First-principles data

compound  case  theory  remark  result
bare Pt(111) surface  As atom (bonded to 3 H, and to Pt of the surface) of intact adsorbed AsH3, surface coverage 0.94 nm⁻²  r2SCAN+rVV10  at best metastable, as a reacted form is lower  d(As–H) 1.50 Å; bond length between adsorbate As and surface Pt 2.33 Å; height relative to the topmost heavy atom of the surface before adsorption 2.4 Å
bare (110) face of GaAs  surface As atom (bonded to H and 3 Ga; 0.4 Å below the adsorbate-free surface's top heavy atom) beside the adsorbed product of the step MeOH → OMe* + H* (MeOH dissociates at a bond to H), surface coverage 0.74 nm⁻²  r2SCAN+rVV10  the product may have lower forms  d(As–H) 1.51 Å; shortest As–Ga bond 2.43 Å; length of the longest arsenic–gallium bond 2.57 Å